Task: estimate the r²SCAN+U result for the lanthanum iron oxide La3FeO6 [Cmc2_1].
Answer: effective mass of electrons 8.60 m_0

Q: What does r²SCAN+rVV10 give for the barium tantalum sulfide Ba11Ta6S26 [P1]?
A: The effective mass of electrons is 0.61 m_0.

Q: What does r²SCAN+rVV10 give for Br9C2Er5 [P2_1/c]?
A: The effective mass of electrons is 6.40 m_0.

Task: estimate the r²SCAN+rVV10 result for the strontium tin sulfide SrSn2S3 [P2_1/c].
Answer: effective mass of electrons 0.37 m_0

Q: What does r2SCAN meta-GGA give for the potassium neodymium samarium oxide K3NdSm2O6 [C2/m]?
A: The effective mass of electrons is 0.70 m_0.

Q: What does r²SCAN+rVV10 give for BaGeHgS4 [Ama2]?
A: The effective mass of electrons is 0.58 m_0.

Task: estimate the r²SCAN+rVV10 result for C18H14FNO3S [P-1].
Answer: effective mass of electrons 8.30 m_0

Q: What does r²SCAN+rVV10 give for C12H17N4O6P [Pmn2_1]?
A: The effective mass of electrons is 3.20 m_0.